Calculated properties

## tetragonal AuAg6Mg [#123]
DFT (r2SCAN) results
B_0: 101 GPa

## monoclinic Ga8Zn2Mg [#12]
DFT (r2SCAN) results
V_zz at the Mg nucleus: -0.47 ×10²¹ V/m²
electric field gradient asymmetry η at the magnesium nucleus: 0.93
size of the Mg NMR quadrupolar coupling C_Q: 2.28 MHz
highest zero-field quadrupole resonance frequency of the Mg nuclei: 0.609 MHz
V_zz at the Zn nucleus: 1.54 ×10²¹ V/m²
electric field gradient asymmetry η at the zinc nucleus: 0.21